First-principles data

[rev-vdW-DF2//r2SCAN+rVV10] Ru (0001), bare, tricarbonyl(2,3-dimethylbutadiene)ruthenium adsorbed on a full inhibitor layer of trimethoxy(propyl)silane (bound by Si(nPr)(OMe)3 → SiC6H15O3* + ½ H2; 1.9 per nm²), slab cell with a surface area of 1.57 nm² (remark: not checked against measurements): molecular adsorption energy (negative if bound) = -0.42 eV
[rev-vdW-DF2//r2SCAN+rVV10] amorphous HfO2 with 6.7 OH per nm², dichlorobis(cyclopentadienyl)hafnium adsorbed on a full inhibitor layer of butanethiol (bound by BuSH + OH* → C4H9S* + H2O; 3.3 per nm²), less one molecule per cell,, 1.19 nm² cell (remark: not checked against measurements; one patch of a glass that a learned potential made): molecular adsorption energy (negative if bound) = -0.77 eV
[rev-vdW-DF2//r2SCAN+rVV10] W (110), bare, HfCl4 adsorbed on a full inhibitor layer of 3-hexyne (bound by hexyne → C6H9* + ½ H2; 3.4 per nm²), slab cell with a surface area of 1.48 nm² (remark: not checked against measurements): molecular adsorption energy (negative if bound) = -0.40 eV
[r2SCAN+rVV10] amorphous SiO2 with 4.1 OH per nm², MoOF4 adsorbed on a full inhibitor layer of (dimethylamino)trimethylsilane (bound by SiMe3(NMe2) + H* → SiC3H9* + C2H7N; 2.8 per nm²), less one molecule per cell,, 1.45 nm² cell (remark: not checked against measurements; one patch of a glass that a learned potential made; the slab has a lower form): molecular adsorption energy (negative if bound) = -0.84 eV
[ωB97M-V//r2SCAN+rVV10] a-Ta2O5 with an OH site density of 4.7 sites/nm², bis(ethylcyclopentadienyl)ruthenium adsorbed on a full inhibitor layer of aniline (bound by aniline + OH* → C6H6N* + H2O; 3.9 per nm²), less one molecule per cell,, slab cell with a surface area of 1.27 nm² (remark: not checked against measurements; crowded by its periodic images; one patch of a glass that a learned potential made; the slab has a lower form): molecular adsorption energy (negative if bound) = -0.84 eV
[optB88-vdW//r2SCAN+rVV10] Cu (111), bare, Hf(NO3)4 adsorbed on a full inhibitor layer of butanethiol (bound by BuSH → C4H9S* + ½ H2; 6.1 per nm²), slab cell with a surface area of 1.48 nm² (remark: not checked against measurements): molecular adsorption energy (negative if bound) = -0.90 eV
[r2SCAN+rVV10] a-Si3N4 with an areal density of 4.3 per nm² for NH2 and 4.3 per nm² for NH, MoO2Cl2 adsorbed on a full inhibitor layer of methanesulfonic acid (bound by MeSO3H + NH2* → CH3SO3* + NH3; 3.4 per nm²), less one molecule per cell,, slab cell with a surface area of 1.16 nm² (remark: not checked against measurements; one patch of a glass that a learned potential made; the slab has a lower form): molecular adsorption energy (negative if bound) = -1.04 eV
[rev-vdW-DF2//r2SCAN+rVV10] Mo (110), bare, MoCl5 adsorbed on a full inhibitor layer of ethanethiol (bound by EtSH → C2H5S* + ½ H2; 5.9 per nm²), less one molecule per cell,, slab cell with a surface area of 1.54 nm² (remark: not checked against measurements; the inhibitors move aside, over an unknown barrier): molecular adsorption energy (negative if bound) = -3.38 eV
[r2SCAN+rVV10] amorphous Al2O3 with 7.2 OH per nm², MoO2Cl2 adsorbed on a full inhibitor layer of hexafluoroacetylacetone (enol) (bound by Hhfac + OH* → C5HO2F6* + H2O; 2.7 per nm²), less one molecule per cell,, 1.11 nm² cell (remark: not checked against measurements; one patch of a glass that a learned potential made; the slab has a lower form): molecular adsorption energy (negative if bound) = -0.81 eV
[optB88-vdW//r2SCAN+rVV10] bare TiN(100), hydridodimethylaluminium adsorbed, 1.16 nm² cell (remark: not checked against measurements): molecular adsorption energy (negative if bound) = -2.31 eV
[optB88-vdW//r2SCAN+rVV10] AlN(0001) with three NH2 and one NH3 per four surface Al atoms, (ethylcyclopentadienyl)(pyrrolyl)ruthenium adsorbed, slab cell with a surface area of 1.00 nm² (remark: not checked against measurements; the polar slab has an unscreened field): molecular adsorption energy (negative if bound) = -0.96 eV